First-principles data

cleavage of chlorine from surface-bound Al(CH3)Cl2, with Al(CH3)Cl and Cl both staying adsorbed, on Ni2Al3(10-11) terminated by aluminum by rev-vdW-DF2 => Al-Cl separation at the saddle point for the dissociating bond 3.44 angstrom, ν_imag of the transition state (magnitude, slab frozen) 68 cm⁻¹, net QTAIM charge on the adsorbate in the transition state -1.46 e, ΔE_ZPE‡ for the forward reaction -0.02 eV
the reaction Al(EtCp)Cl2* → Al(EtCp)Cl* + Cl* on Al/Ru-terminated RuAl(110) by r2SCAN+rVV10//rev-vdW-DF2 (remark: the same calculation in rev-vdW-DF2 missed its lab check; the slab's lower magnetic state isn't used) => TS energy vs. gas-phase reactant -3.23 eV
surface-fluorinated α-Al2O3(0001), 15.3 F nm⁻², ligand transfer F* + SnCl4 → Cl* + SnFCl3, which hands Cl to a top Al atom (originally bonded to 3 O and 3 F), simulation cell with a 1.37 nm² cross-section parallel to the surface by r2SCAN+rVV10 (remark: a surface atom is also pulled from its site; the product has a lower form) => zero-point energy correction to the reaction energy, from separated reactants to separated products -0.03 eV
SiO2(101) surface (α-cristobalite) bearing 4.9 OH/nm² as single silanols, reaction O-Fe(iPr-amd)* + H2 → O-FeH* + HiPr-amd (co-reactant's ligand exchange; following O-H* + Fe(iPr-amd)2 → O-Fe(iPr-amd)* + HiPr-amd; the grafted Fe is bonded to one O and one OH of the surface; iPr-amd = N,N'-diisopropylacetamidinato), cell cross-section 1.63 nm² parallel to the surface by r2SCAN+rVV10 (remark: this method missed its lab check on barriers; a lower path may exist) => transition-state energy relative to the adsorbed state 0.67 eV, transition state energy with respect to the isolated reactants 0.59 eV, reverse barrier height with respect to the products in their adsorbed state 0.86 eV, max(Ej − Ei) over all states i and later states j of the reaction path, including the desorbed state 1.69 eV